| Compound | Symmetry | Method | Remark | Highest zone-center phonon frequency [cm⁻¹] |
|---|---|---|---|---|
| GeSb2Se4 | I-4m2 | PET-OMat-S (machine-learned potential) | without LO-TO splitting | 138 |
| Sr2HfTiO6 | Pmm2 | SevenNet-l3i5 (machine-learned potential) | without LO-TO splitting | 741 |